Calculated properties

Q: What does PBEsol with a finer k-mesh on r²SCAN+rVV10 geometries give for a shorted capacitor of polar (Pca21) Hf0.5Zr0.5O2 (001) between O-ended RuO2(100) electrodes (8 cation planes thick, ordered alloy, rutile RuO2 strained to fit the film, abrupt single-domain model, polarization counted from cubic fluorite, with 1/2 O removed and 1/2 N added for each outermost cation at its top interface, at the bottom electrode) (remark: the same calculation in r2SCAN+rVV10 missed its lab check; an electrode reconstructed; sensitive to spin; includes any change in the interface's bonding)?
A: The change in the electron barrier on polarization switching (pointing away from the electrode minus toward it) is 1.68 eV.

Task: estimate the RPBE on r²SCAN+rVV10 geometries result for the short-circuited TiN(111)/wz-Al0.67Sc0.33N(0001)/TiN(111) heterostructure with each electrode terminated by its Ti plane (8 cation planes thick, ordered alloy with zigzag chains of the rarer cation, rock-salt TiN strained to fit the film, single domain, with 1/3 F added for each outermost cation at its top interface, at the bottom electrode) (remark: the same calculation in r2SCAN+rVV10 missed its lab check; the electrode is strained by up to 5.6%; an interface reacted; a band edge is near the Fermi level in r2SCAN+rVV10, so carriers may spill into the film; includes any change in the interface's bonding).
Answer: change in the electron barrier on polarization switching (pointing away from the electrode minus toward it) -1.14 eV

Q: What does LDA on r²SCAN+rVV10 geometries give for an orthorhombic (Pca2_1) HfO2(001) ferroelectric capacitor with C-terminated TaC(111) electrodes at zero bias (8 cation planes thick, rock-salt TaC strained to fit the film, single domain, polarization counted from cubic fluorite) (remark: the same calculation in r2SCAN+rVV10 missed its lab check; an electrode reconstructed; an interface reacted; includes any change in the interface's bonding)?
A: The change in the electron barrier on polarization switching (pointing away from the electrode minus toward it) is -0.83 eV.

Task: estimate the r²SCAN+rVV10 result for a zero-bias MIM junction of FE Hf0.5Zr0.5O2(001) (Pca2_1) with W(110) on both sides (8 cation planes thick, ordered alloy, bcc W strained to fit the film, abrupt single-domain model, polarization counted from cubic fluorite, with Mo in place of all the outermost cations and 1 O added for each outermost cation at its top interface, at the bottom electrode) (remark: this method missed its lab check; sensitive to spin; includes any change in the interface's bonding).
Answer: change in the electron barrier on polarization switching (pointing away from the electrode minus toward it) -0.46 eV and effective screening length -0.036 Å

Task: estimate the RPBE on r²SCAN+rVV10 geometries result for a (001)-oriented polar orthorhombic Hf0.5Zr0.5O2 film (space group Pca2_1) between two short-circuited RuAl(110) electrodes (8 cation planes thick, ordered alloy, CsCl-type RuAl strained to fit the film, abrupt single-domain model, polarization counted from cubic fluorite, with 1/2 N added for each outermost cation at its top interface, at the top electrode) (remark: the same calculation in r2SCAN+rVV10 missed its lab check; includes any change in the interface's bonding).
Answer: change in the electron barrier on polarization switching (pointing away from the electrode minus toward it) 0.32 eV

Task: estimate the PBEsol with a finer k-mesh on r²SCAN+rVV10 geometries result for a shorted capacitor of polar (Pca21) Hf0.5Zr0.5O2 (001) between Mo(110) electrodes (8 cation planes thick, ordered alloy, bcc Mo strained to fit the film, abrupt single-domain model, polarization counted from cubic fluorite, with Zr in place of all the outermost cations at its top interface, at the top electrode) (remark: the same calculation in r2SCAN+rVV10 missed its lab check; includes any change in the interface's bonding).
Answer: change in the electron barrier on polarization switching (pointing away from the electrode minus toward it) -0.38 eV

Task: estimate the RPBE on r²SCAN+rVV10 geometries result for a zero-bias MIM junction of FE Hf0.5Zr0.5O2(111) (Pca2_1) with Ru(0001) on both sides (6 cation planes thick, ordered alloy, hcp Ru strained to fit the film, abrupt single-domain model, polarization counted from cubic fluorite, with Al in place of the metal of the electrode's first plane at its top interface, at the top electrode) (remark: the same calculation in r2SCAN+rVV10 missed its lab check; includes any change in the interface's bonding).
Answer: change in the electron barrier on polarization switching (pointing away from the electrode minus toward it) -0.20 eV

Task: estimate the PBEsol on r²SCAN+rVV10 geometries result for a shorted capacitor of polar (Pca21) HfO2 (001) between Ni-ended NiSi2(001) electrodes (8 cation planes thick, fluorite-type NiSi2 strained to fit the film, abrupt single-domain model, polarization counted from cubic fluorite) (remark: the same calculation in r2SCAN+rVV10 missed its lab check; the electrode is strained by up to 6.7%; includes any change in the interface's bonding).
Answer: change in the electron barrier on polarization switching (pointing away from the electrode minus toward it) -0.50 eV

Task: estimate the spin-polarized r²SCAN+rVV10 on geometries relaxed without spin result for a shorted ferroelectric capacitor with P4mm PbTiO3(001) meeting the terminal Ru plane of RuAl(001) at both interfaces (16 cation planes thick, ending in TiO2 below and PbO above, CsCl-type RuAl strained to fit the film, abrupt single-domain model, at the bottom electrode) (remark: the same calculation in r2SCAN+rVV10 missed its lab check; the electrode is strained by up to 8.0%; carriers spilled into the film in r2SCAN+rVV10, so barriers and fields reflect a pinned band edge, not the interface; includes any change in the interface's bonding).
Answer: change in the electron barrier on polarization switching (pointing away from the electrode minus toward it) 1.03 eV

Q: What does RPBE on r²SCAN+rVV10 geometries give for an orthorhombic (Pca2_1) Hf0.5Zr0.5O2(001) ferroelectric capacitor with Ti-terminated TiN(111) electrodes at zero bias (8 cation planes thick, ordered alloy, rock-salt TiN strained to fit the film, abrupt single-domain model, polarization counted from cubic fluorite, with 1/6 O added for each outermost cation at its top interface, at the bottom electrode) (remark: the same calculation in r2SCAN+rVV10 missed its lab check; sensitive to spin; includes any change in the interface's bonding)?
A: The change in the electron barrier on polarization switching (pointing away from the electrode minus toward it) is 0.50 eV.

Q: What does r²SCAN+rVV10 give for tetragonal P4mm PbTiO3 (001) grown on a SrO-terminated SrRuO3(001) bottom electrode and capped with a Pd(001) top electrode, in short circuit (17 cation planes thick, ending in TiO2, cubic perovskite SrRuO3 and fcc Pd strained to fit the film, abrupt single-domain model, at the top electrode) (remark: this method missed its lab check; sensitive to spin; a band edge is near the Fermi level in r2SCAN+rVV10, so carriers may spill into the film; carriers spilled into the film in r2SCAN+rVV10, so barriers and fields reflect a pinned band edge, not the interface; includes any change in the interface's bonding)?
A: The change in the electron barrier on polarization switching (pointing away from the electrode minus toward it) is 0.91 eV and the effective screening length is 0.075 Å.

Q: What does PBEsol on r²SCAN+rVV10 geometries give for a polar orthorhombic Hf0.5Zr0.5O2(111) thin film (space group Pca2_1) with rhodium (111) top and bottom electrodes shorted together (6 cation planes thick, ordered alloy, fcc Rh strained to fit the film, abrupt single-domain model, polarization counted from cubic fluorite, with 1 O removed for each outermost cation at its top interface, at the bottom electrode) (remark: the same calculation in r2SCAN+rVV10 missed its lab check; includes any change in the interface's bonding)?
A: The change in the electron barrier on polarization switching (pointing away from the electrode minus toward it) is -0.16 eV.